Computed values

formula; method; remark; result
Pd₃Te₂ (010)/CaO (100); r2SCAN+rVV10; this method failed a lab check: work of separation; work per unit area to separate the interface into two free surfaces 1.01 J m-2
I41/amd In2S3(001) on P-3m1 AgScSe2(10-14); r2SCAN+rVV10 with HSE06 band edges; -; "valence band offset E_v(In₂S₃) − E_v(AgScSe₂) -1.42 eV; conduction band offset E_c(In₂S₃) − E_c(AgScSe₂) -0.835 eV"
YB₂ (10-10)/PdGe (101); r2SCAN+rVV10; -; "work per unit area to separate the interface into two free surfaces 2.79 J m-2; shortest interatomic distance across the interface 1.97 Å; work function difference (YB₂ minus PdGe) 0.211 eV"
Cd (0001)/1L-GaSe; r2SCAN+rVV10; -; "work of separation without relaxation 0.338 J m-2; interfacial separation d_int 3.42 Å; work function Φ of the contact 3.88 eV; change in vacuum level upon adsorption of the 2D material -0.0441 eV"